Computed values

formula & symmetry & method & result \\
\hline
Ba$_8$PN$_3$Br$_4$ & R-3m & r²SCAN+rVV10 & m$_h$ (∥ ab) 2.9 mₑ; hole eff. mass (c direction) 8.2 mₑ \\
Tl3U2PuS6 & C2/m & hybrid DFT (HSE06) & computed VBM–CBM gap 0.9 eV \\
monoclinic OsRbCs$_2$O$_4$ & C2 & DFT (r2SCAN) & DOS effective mass m$_d$* of the conduction band 1.4 mₑ; electron effective density of states (Nc) at room temperature 4.1e+19 cm⁻³; energy of the next same-spin conduction band above the lowest conduction band 0.12 eV; spin splitting between the conduction band edges 0.25 eV; m$_h$* 20 mₑ; m$_{dh}$* 9.0 mₑ \\
Mg4AuBi & P4/mmm & DFT (r2SCAN) & total DOS at the Fermi energy calculated with SOC 0.32 per eV per atom \\